First-principles data

HSE06 predicts that Ge5P6 (C2/m) has a formation energy of 0.0 eV per atom.

r2SCAN predicts that ZnBe3O4 (I-42m) has a formation energy of -2.6 eV per atom.